Calculated properties

| Crystal | Symmetry | System | Functional | Remark | Isotropic part of the ¹³⁹La hyperfine tensor [MHz] | ¹³⁹La dipolar hyperfine term A_dip (A∥ = A_iso + 2A_dip) [MHz] |
|---|---|---|---|---|---|---|
| hexagonal La2O3 | P-3m1 | Sr on La's site next to Y on La's site, charge 0, spin 1/2, about C1 symmetry, nucleus: La with 7 O at 2.36 to 2.73 Å, 2.66 Å from the atom with the most spin | DD-PBE0 on HSE06 geometries | a lower, rearranged state exists; the isotropic part lacks core polarization | -14.6 | -1.02 |